Within PBEsol+D3(BJ), Mg3Te2Se (Immm, orthorhombic) is found to have a transverse speed of sound in a polycrystal of 2.856 km/s and an elastic Debye temperature of 331.6 K.

Within PET-MAD-S 1.6 (machine-learned potential), AgHgSc2Au4Si4 (Imm2, orthorhombic) is found to have a transverse speed of sound in a polycrystal of 1.810 km/s and an elastic Debye temperature of 231.6 K.

Sr2OIBr (Ima2, orthorhombic) was studied in SevenNet-l3i5+D3(BJ) (machine-learned potential), where its transverse speed of sound in a polycrystal equals 1.173 km/s and its elastic Debye temperature equals 128.2 K.

Cs2PtS2 (Immm, orthorhombic) was studied in GGA-PBEsol, where its transverse speed of sound in a polycrystal equals 1.673 km/s and its elastic Debye temperature equals 183.3 K.

Within rVV10+SOC, CsRbLi4AsP (Pmm2, orthorhombic) is found to have a transverse speed of sound in a polycrystal of 2.035 km/s and an elastic Debye temperature of 229.8 K.

Within PET-MAD-S 1.6 (machine-learned potential), RbLi2InBr4Cl2 (P-1, triclinic) is found to have a transverse speed of sound in a polycrystal of 1.618 km/s and an elastic Debye temperature of 170.9 K.

Within GGA-PBEsol, BaAu2SiS3Se (P1, triclinic) is found to have a transverse speed of sound in a polycrystal of 1.337 km/s and an elastic Debye temperature of 154.7 K.

Within PET-OMAD-S (machine-learned potential), SnPb3 (Pm-3m) is found to have a transverse speed of sound in a polycrystal of 0.927 km/s and an elastic Debye temperature of 101.6 K.

Within r²SCAN, Hf2SiN (Immm, orthorhombic) is found to have a transverse speed of sound in a polycrystal of 2.352 km/s and an elastic Debye temperature of 317.1 K.

Within PET-MAD-S 1.6 (machine-learned potential), Mg3Zn3S2Te2Se2 (Cm) is found to have a transverse speed of sound in a polycrystal of 2.302 km/s and an elastic Debye temperature of 261.1 K.

Sr2Mg2CdAgSn4 (C222, orthorhombic) was studied in PET-MAD-S 1.6 (machine-learned potential), where its transverse speed of sound in a polycrystal equals 2.097 km/s and its elastic Debye temperature equals 230.9 K.

Within GGA-PBEsol, Na3Ag2AuF6 (C2/m, monoclinic) is found to have a transverse speed of sound in a polycrystal of 1.395 km/s and an elastic Debye temperature of 190.2 K.